Simulation summary

the gas-phase protolysis Co(tmeda)Cl2 + N2H4 → Co(NH2NH)(tmeda)Cl + HCl, tmeda: tetramethylethylenediamine by collision-limit rate theory on ωB97M-V//ωB97X-D3(BJ) (remark: this method missed its lab check on rates; no saddle was found, and the real rate may be far lower) => upper limit to log10 of the reaction efficiency k/k_coll at 100 °C (high-pressure limit) -18.3, upper limit to log10 of the reaction efficiency k/k_coll at 200 °C (high-pressure limit) -14.6, upper limit to log10 of the reaction efficiency k/k_coll at 300 °C (high-pressure limit) -12.1, upper limit to log10 of the reaction efficiency k/k_coll at 400 °C (high-pressure limit) -10.4
HMe-amd adsorbed on Al-terminated RuAl(100), HMe-amd: N,N'-dimethylacetamidine by rev-vdW-DF2 (remark: this method missed its lab check on binding energies) => Gibbs adsorption energy within the harmonic approximation at 200 °C and 10 Pa -0.41 eV, Gibbs adsorption energy within the harmonic approximation at 300 °C and 10 Pa -0.09 eV, Gibbs adsorption energy within the harmonic approximation at 400 °C and 10 Pa 0.23 eV
surface-hydroxylated (0001) α-Al2O3 (areal density of bridging OH = 15.3 nm⁻²), O atom (in C2H6AlO3; bonded to H, O and Al; donating an H bond to O) of the adsorbed product of the step O-AlMe2* + O3 → O-AlMe(CH2-OOOH)* (earlier: AlMe3 monomer binds at O-H and loses Me as CH4), coverage 0.73 per nm² by r²SCAN+rVV10 (remark: the product may have lower forms) => bond length d(O-H) 1.02 Å, interatomic distance between bonded O atoms 1.44 Å, bond length d(O-Al) 2.13 Å, d(H···O) of the donated H-bond 1.59 Å, vertical position with respect to the top non-H surface atom prior to adsorption 2.2 Å
gaseous GeH2(NH2)2⁺, doublet, cation of: diaminogermane by ωB97X-D3(BJ) => stockholder (Hirshfeld) charge on Ge 0.58 e, Hirshfeld charge of each terminal hydrogen attached directly to the central germanium 0.01 e, q_Hirshfeld per amido ligand 0.20 e, Hirshfeld spin population ρ_spin(Ge) 0.01, Hirshfeld spin density on each terminal H of the central Ge atom 0, Hirshfeld spin on each NH2 group 0.50
gaseous HfCl3(OEt), name: trichloro(ethoxo)hafnium by ωB97X-D3(BJ) => stockholder (Hirshfeld) charge on Hf 0.72 e, q_Hirshfeld per Cl atom -0.20 e, Hirshfeld charge on the ethoxy ligand -0.12 e
Si-I, pair made of Bi at a substitutional site and interstitial F, charge 0, C3v symmetry by HSE06 at r²SCAN's lattice => F–Si bond length at the defect (64-site supercell, single k-point) 1.718 Å
α-quartz GeO2 [P3121], interstitial W, in the growth that favours it most, with chemical potentials relative to the elements of -1.38 eV for W by r²SCAN with HSE06 band edges (remark: a lower state may be missing; not checked against measurements) => energy of formation for net charge +2 with the electron chemical potential at the VBM -2.95 eV
InGaZnO4 in a low-density amorphous state at 4.75 g/cm³, Ga atom (bonded to 4 O at 1.78 to 1.91 Å), defect-free, quenched sample 8 by LAK on r²SCAN geometries (remark: such values missed their lab check; a learned potential made the glass) => C_Q(⁷¹Ga) 27.1 MHz
cubic ordered InAs0.25P0.75 [P-43m], interstitial Al, an ordered alloy by r²SCAN+rVV10 with HSE06 band edges (remark: a lower state may be missing) => (+1/+2) thermodynamic transition level above the valence band edge 1.03 eV, (+1/+2) thermodynamic transition level below the conduction band edge 0.12 eV
the reaction Mo(N(CH3)2)* → Mo(CH3NCH2)* + H* on Mo(111) by rev-vdW-DF2 (remark: the barrier may be too low, as DFT didn't follow the whole path) => C–H distance in the transition state, breaking bond 1.56 Å, magnitude of the TS imaginary frequency with the slab atoms held fixed 952 cm⁻¹, net QTAIM charge on the adsorbate in the transition state -0.33 e, zero-point energy correction to the forward activation energy -0.14 eV
amorphous Ta2O5 with 4.7 OH/nm², reaction Ru(tmm)(CO)3 → Ru(tmm)(CO)2* + CO (Ru(tmm)(CO)3 = tricarbonyl(trimethylenemethane)ruthenium) at a full inhibitor layer of butanethiol (bound by BuSH + OH* → C4H9S* + H2O; 3.1 per nm²), 1.27 nm² cell, gas at 10 Pa by transition-state theory on r²SCAN+rVV10 (remark: not checked against measurements; from a constrained structure, not a true saddle; one patch of a glass that a learned potential made; the slab has a lower form; with estimated vibrations) => log₁₀ of the net reaction rate per surface site (s⁻¹) at 150 °C, side reactions ignored -14.3, log₁₀ of the net reaction rate per surface site (s⁻¹) at 250 °C, side reactions ignored -11.8, log₁₀ of the net reaction rate per surface site (s⁻¹) at 350 °C, side reactions ignored -10.0
bare Ru(0001) versus amorphous SiO2 with 4.1 OH per nm², initial uptake of AlCl3 after the inhibitor aniline (100 Pa; a layer with a one-molecule gap in each cell wherever it stays), precursor at 10 Pa by transition-state theory on optB88-vdW//r²SCAN+rVV10 (no better than guessing on published processes) (remark: r2SCAN+rVV10 missed its lab check on sticking probabilities; first steps on ideal surfaces, not a film's selectivity; one patch of a glass that a learned potential made; the reference surface relaxed to a lower form; the slab has a lower form; this approach missed its lab check on selectivity; uptake on Ru(0001) may be too high; uptake on SiO2 may be too high) => decadic logarithm of the uptake rate ratio r(Ru(0001))/r(SiO2) at 150 °C 0.0, decadic logarithm of the uptake rate ratio r(Ru(0001))/r(SiO2) at 250 °C 0.0, decadic logarithm of the uptake rate ratio r(Ru(0001))/r(SiO2) at 350 °C 0.0
reaction cyclo[C(CH3)(SiI)CHCHCHCH]* → (MeCp)* + SiI* on Si-terminated ZrSi2(021) (axes c < a < b) by harmonic transition-state theory on rev-vdW-DF2 (remark: this method missed its lab check on barriers) => log10 of the rate constant of the forward reaction in s⁻¹ at 200 °C 11.8, log10 of the rate constant of the forward reaction in s⁻¹ at 300 °C 12.2, log10 of the rate constant of the forward reaction in s⁻¹ at 400 °C 12.5, log10(k_rev/s⁻¹) at 300 °C, per site at unit coverages 4.0
trigonal Ni2Ga3 [P-3m1], r2SCAN structure by r²SCAN + SOC + Boltzmann transport with a constant relaxation time (remark: the same calculation in r2SCAN missed its lab check on Hall coefficients for a constant mean free path) => ordinary R_H at 295 K (H ∥ a, low-field limit, negative if electron-like) 2.67 ×10⁻¹⁰ m³/C, R_H (ordinary, B → 0, B ∥ c, T = 295 K, negative if electron-like) 3.72 ×10⁻¹⁰ m³/C, low-field ordinary Hall constant at 295 K, averaged over field directions (positive if hole-like) 3.02 ×10⁻¹⁰ m³/C
pair of neutral Cr and Ba atoms in vacuum, lowest electronic state found, head-on collision, by centre-of-mass energy by scalar-relativistic MP2 (remark: not checked against measurements) => minimum approach distance at an energy of 3000 eV 0.4423 Å
ZrO2 (Pca2₁) doped with Ce at 6.25% of the cation sublattice, (001) film at +1% biaxial strain, one quasi-random Zr30Ce2O64 cell, uniform polarization reversal with oxygen crossing the cation planes, through Pbcm by r²SCAN+rVV10 (remark: not checked against measurements) => polarization switching barrier 134.3 meV per formula unit, energy of the polarization-reversed state with respect to the starting state, for a fixed dopant arrangement -0.1 meV per formula unit, spontaneous polarization P_s (half the switched charge along c) 69.6 μC cm⁻²